Within HISS, interstitial H near the interface of amorphous Al2O3 on ZnO(11-20) (2.7 Å into the amorphous Al2O3 from interface 1, bonded to 1 O at charge +1, bonded to 2 Al at charge -1) (remark: one site in one model; one charge is only metastable; not converged with the cell's size; the same calculation in HSE06 missed its lab check) is found to have a (+1/0) charge transition level above the VBM of ZnO of 6.99 eV and a (+1/-1) charge transition level above the VBM of ZnO of 4.36 eV.